First-principles data

melt-quenched amorphous InGaZnO4 (quench rate 3 K/ps), O atom (bonded to 1 In, 1 Ga and 1 Zn at 1.80 to 2.02 Å), pristine, quenched model 5; r2SCAN with semicore states (remark: such values missed their lab check; a learned potential made the glass); ¹⁷O quadrupole coupling constant (C_Q): 5.48 MHz
AlN, silver substituting for aluminum, in the q = -2 charge state; GGA-PBEsol (remark: from a small supercell, whose images affect the defect strongly); nearest-neighbor Ag–N distance: 2.21 Å; bond-stretching force constant k between Ag and its nearest N neighbor: 4.7 eV/Å²; silver–nitrogen separation for the 2nd through 4th closest neighboring nitrogen atoms: 2.21 Å; Ag–N stretching force constant for the 2nd to 4th nearest N atoms: 5.3 eV/Å²
clean Co(0001), reaction [C5H7O2]* + MoO2Cl2 → Cl* + [C5H7O2]MoO2Cl* at a full inhibitor layer of acetylacetone (enol) (bound by Hacac → C5H7O2* + ½ H2; 2.7 per nm²), in-plane cell area 1.47 nm²; r2SCAN+rVV10 (remark: not checked against measurements; a structure isn't fully relaxed; from a constrained structure, not a true saddle); apparent barrier (transition state vs. separated reactants): -0.02 eV
Si, substitutional magnesium impurity, overall spin moment 2 μB when the defect charge is 0, 1 μB when it is -1; r2SCAN + one-dimensional multiphonon theory with HSE06 coupling (remark: the spin is unsure; the carrier changes its orbital on the way; from an extrapolated curve; other routes probably dominate; such values missed their lab check badly, and real capture can be far faster); direct multiphonon hole capture cross-section at 300 K, charge state -1: 5.2e-17 cm²
the reaction Al(N(CH3)2)F2* → AlF2* + N(CH3)2* on Al-terminated Al3Ti(110); rev-vdW-DF2; length of the breaking Al-N bond in the transition state: 2.90 Å; magnitude of the TS imaginary frequency with the slab atoms held fixed: 167 cm-1; net QTAIM charge on the adsorbate in the transition state: -1.43 e; zero-point energy contribution to the forward activation barrier: -0.04 eV
H adatom on clean Pt(111), 0.94/nm² coverage; r2SCAN+rVV10 (remark: the program warned about an electronic state); shortest bond from adsorbate H to surface Pt: 1.85 Å
CoAl (No. 221), one Cl atom captured by the Co monovacancy, Cl coordination: 8 Al + 5 Co, vacancy E_f included, Cl ref.: HCl with H2 evolved, Co ref.: pure element; RPBE on rescaled r2SCAN geometries (remark: not checked against measurements; run without spin, though r2SCAN would give the crystal moments); energy of solution ΔE_sol (ZPE not included): 5.38 eV; solution energy with zero-point vibrational energy (ZPVE) evaluated at the r2SCAN level: 5.37 eV
clean W(110), C atom (bonded to 3 H and C; C-C 1.51 Å) of intact adsorbed acetone, adsorption density 0.88 nm⁻²; r2SCAN ΔSCF on r2SCAN+rVV10 geometries (remark: its lab check passed, but had no case like this); Fermi-referenced C 1s XPS binding energy calibrated to a single measured peak: 284.47 eV
clean Ru(0001), band of the antisymmetric N-C stretch of CH3 bonded to N (mixed with the rock of CH3 bonded to N; skeletal bend at Ru bonded to N and 9 Ru; one mode per cell) at the reacting site before the step NMe2* + H* → HNMe2 (earlier: HNMe2 dissociates at a bond to H), 1.0 nm² per periodic cell; rev-vdW-DF2 (remark: such values missed their lab check in r2SCAN+rVV10); harmonic vibrational frequency: 1110 cm-1
the gas-phase ion-pair formation e⁻ + NiH(acac) → NiH⁺ + acac⁻ + e⁻, acac: acetylacetonato; B2GP-PLYP-D3(BJ)//ωB97X-D3(BJ) (remark: not checked against measurements); thermochemical onset at 0 K: 9.36 eV
N–Re pair (neutral atoms, isolated), most stable electronic state found; scalar-relativistic r2SCAN; HOMO eigenvalue at an interatomic distance of 1.1 Å: -3.88 eV; HOMO eigenvalue at an interatomic distance of 1.2 Å: -3.82 eV; HOMO eigenvalue at an interatomic distance of 1.3 Å: -5.40 eV; HOMO eigenvalue at an interatomic distance of 1.4 Å: -5.64 eV; HOMO eigenvalue at an interatomic distance of 1.5 Å: -5.83 eV
low quartz (SiO2), defect pair of a silicon vacancy defect and sulfur substituting for oxygen, in the q = 0 charge state; r²SCAN; mean Bader charge per atom for 2 O atoms lying 3.8 Å from the defect center: -1.62 e
the gas-phase reaction Zr(OEt)4 + HF → ZrF(OEt)3 + EtOH; CCSD(T)//PBE0-D3(BJ) (remark: not checked against measurements; the saddle lies below the separated products; the reactants first form a complex; the barrier from the reactants' complex may be much higher); apparent enthalpy barrier of the single step at 298 K, relative to infinitely separated reactants: -39.5 kJ mol⁻¹
free-standing (211) slab of antipolar orthorhombic (Pbca) HfO2 with 5 cation layers, indexed with a = 10.0 Å, b = 5.2 Å, c = 5.0 Å, no adsorbates; r2SCAN+rVV10 (remark: not checked against measurements; the k-mesh can miss a band edge); energy from the valence band maximum to the vacuum level (average of both surfaces): 7.06 eV; EA (average of both surfaces): 2.73 eV; calculated energy gap (counting any surface states): 4.3 eV
pristine TiN(100), Si atom (bonded to 4 Cl, and to N of the surface) of intact adsorbed SiCl4, adsorption density 0.86 nm⁻²; RPBE ΔSCF on r2SCAN+rVV10 geometries (remark: not checked against measurements; at best metastable, as a reacted form is lower); XPS chemical shift of Si 2p3/2 vs. Si bonded to 4 Cl in SiCl4(g) (adsorbate-free surface work function added): -5.45 eV
amorphous In-Ga-Zn oxide (In:Ga:Zn = 2:1:2), In atom (bonded to 6 O at 2.10 to 2.35 Å), defect-free, quenched sample 4; HSE06 on r2SCAN geometries (remark: such values missed their lab check, which had only other elements; a learned potential made the glass); ¹¹⁵In nuclear quadrupole coupling constant (C_Q): 184 MHz
the gas-phase dissociative electron attachment e⁻ + IMe → C4H5N2⁻ (SMILES C[N+]1=[C-][N]C=C1) + CH3, parent molecule: 1,3-dimethylimidazol-2-ylidene; CCSD(T)//ωB97X-D3(BJ) (remark: not checked against measurements); thermochemical onset at 0 K: 1.44 eV
gaseous V(iPr)Cl3, name: trichloro(isopropyl)vanadium; ωB97M-V//ωB97X-D3(BJ); energy of the optimised, rearranged cation relative to the vertically ionised molecule: -0.75 eV; E(anion, optimized) − E(anion, neutral geometry): -0.53 eV
the reaction CH3C(CH3)N* → CH3C(CH2)N* + H* on Mo(110); RPBE//rev-vdW-DF2 (remark: not checked against measurements); ΔEr (each adsorbed species calculated separately): -0.49 eV
Si2H6 adsorbed on Si-terminated NiSi2(111) precovered with 3.3 acac per nm², 1.54 nm² cell, acac: acetylacetonate; rev-vdW-DF2; length of the longest Si-H bond within the adsorbed species: 1.50 Å; adsorbate Si–Si bond length: 2.35 Å
MoSi2 (No. 139), C11b, uniaxial strain ⊥ (100), transverse lattice vectors fixed; r²SCAN (remark: past the first instability in r2SCAN); spacing of the Si-Si neighbours stretched most by the load at 18% strain in tension: 2.831 Å; spacing of the Si-Si neighbours stretched most by the load at 21% strain in tension: 2.870 Å; spacing of the Si-Si neighbours stretched most by the load at 24% strain in tension: 2.910 Å
ScAl7N8 (Cm), Ni on Al's site, an ordered alloy, on the 2a site with 4 N neighbours at a mean 1.91 Å; r2SCAN with HSE06 band edges (remark: the carriers may be the host's own; a charge may not be stable; this method missed its lab check); highest stable charge q: 2 e
Ta3Be2 (No. 127); RPBE + Boltzmann transport (remark: the same calculation in r2SCAN missed its lab check; the phonons aren't converged; the mean free path is too short for Boltzmann transport to be reliable); phonon-limited electrical resistivity along a at 373 K: 51.4 μΩ·cm; ρph along the c axis at 373 K: 29.4 μΩ·cm; directionally averaged electron-phonon resistivity at 373 K: 41.1 μΩ·cm
β-Ga2O3, tellurium substituting for oxygen, oxygen site having 4 gallium neighbours, mean distance 2.01 Å, excess of spin-up over spin-down worth 0 μB at charge +6 and 1 μB at charge +5, charge +5 relaxed to a metastable form; DD-r2SCAN (remark: it has rearranged away from the named sites; the same atoms are lower as another defect; one charge is never the lowest (negative U); an unsure charge correction; from an extrapolated curve; such values missed their lab check); ΔE_rel at q = +5, initial geometry q = +6: 1.90 eV
amorphous Ga-Zn oxide (Ga:Zn = 5:1), O atom (bonded to 3 Ga; to 3 Ga and 1 Zn without the defect; 3.78 Å from the defect) at interstitial H (charge -1; as a hydroxyl; nearest metals Ga at 2.3 Å, Zn at 2.8 Å, Ga at 3.0 Å, Ga at 3.1 Å and Ga at 3.1 Å); HSE06 on r2SCAN geometries (remark: such values missed their lab check; a learned potential made the glass; metals trap two of the electrons, and in HSE06 such forms are almost never as stable as charge +1); ¹⁷O quadrupole coupling constant (C_Q): 5.12 MHz
Zn-substituted wurtzite Al0.75Sc0.25N, 6.25% on cation sites, with 2.08% of N sites vacant to compensate, zero stress, one Al33Sc12Zn3N47 special quasirandom structure (SQS); r²SCAN (remark: the same calculation in r2SCAN+rVV10 missed its lab check); kt²: 13.3 %
vacancy-compensated Sc-doped HfO2 in the antipolar Pbca structure, 6.25% Sc on cation sites, 1.56% V_O on O sites, polar-phase (001) in-plane lattice, ε∥ = -3%, this phase in its lowest-energy epitaxial orientation, single quasirandom Hf30Sc2O63 supercell; HSE06 on r2SCAN+rVV10 geometries (remark: not checked against measurements); calculated energy gap (counting any defect levels): 5.1 eV
Si0.5Ge0.5(100)-(2×1):H (1 H per dimer atom), reaction Ge-H* + Ge2H6 → Ge-GeH2(GeH3)* + H2, in-plane cell area 1.22 nm²; optB88-vdW//r2SCAN+rVV10 (remark: r2SCAN+rVV10 missed its lab check on barriers; a lower path may exist; one random arrangement of the alloy); surface reaction barrier starting from the adsorbed state: 1.76 eV; apparent barrier (transition state vs. separated reactants): 1.30 eV
Ca–Hg pair (neutral atoms, isolated), lowest-energy state found, with respect to the isolated atoms; scalar-relativistic PBE0 (remark: not checked against measurements); interatomic potential at 0.7 Å: 717.5 eV; interatomic potential at 0.8 Å: 428.5 eV; interatomic potential at 0.9 Å: 265.9 eV; interatomic potential at 1 Å: 170.8 eV; interatomic potential at 1.1 Å: 112.5 eV; interatomic potential at 1.2 Å: 75.53 eV
Si28B6P4O75 glass (a borophosphosilicate with Si, B and P in the atomic proportions 14:3:2), reaction P-O + H2 → P-H + H-O of one molecule with one P-O bond, one site chosen for a low-lying TS, bond length 1.58 Å, attacked P neighbors: 4 O, leaving O neighbors: 1 P + 1 Si, P–O–Si angle: 122°; r2SCAN+rVV10 (remark: this method missed its lab check on reaction energies; the glass is a bond-switching model; includes a settling of the glass itself); ΔG_rxn (25 °C, each gas at 1 bar): 0.60 eV; ΔG_rxn (400 °C, each gas at 1 bar): 1.09 eV; ΔG_rxn (900 °C, each gas at 1 bar): 1.75 eV
SrTiO3/LaAlO3 superlattice (perovskite structure, (001) orientation), alternating 1 and 1 cation planes, zero stress; GGA-PBEsol (remark: not checked against measurements); ΔE vs. 0.5 SrTiO3 (perovskite) + 0.5 LaAlO3 (perovskite): 26.4 meV per formula unit
amorphous In-Ga-Zn oxide (In:Ga:Zn = 1:1:2), O atom (bonded to 2 In and 2 Zn; 3.94 Å from the defect) at an O vacancy holding one H (charge -1; as H on metal; the missing O was bonded to 2 Ga and 1 Zn; nearest metals Ga at 1.6 Å, Zn at 2.0 Å, In at 3.0 Å, Zn at 3.2 Å and Zn at 3.4 Å); r²SCAN (remark: not checked against measurements; a learned potential made the glass; it may ionize in a larger cell; metals trap two of the electrons, and in HSE06 such forms are almost never as stable as charge +1; includes a lasting rearrangement of the glass; without the cell's charged background, about 0.2 eV higher per unit of positive charge; with the core hole its sign may differ); initial-state O 1s binding energy relative to the average for oxygen in the defect-free film: -0.20 eV; O 1s binding energy shift in the initial-state approximation, relative to the same atom without the defect: 0.02 eV